formula & symmetry & case & method & lowest Γ-point phonon frequency excluding acoustic modes (imaginary reported as negative) [cm⁻¹] \\
\hline
Cu$_2$RbCs$_3$P$_2$ & Pm & -1.2% equibiaxial strain in (100) & DFT (r2SCAN) & 37.68 \\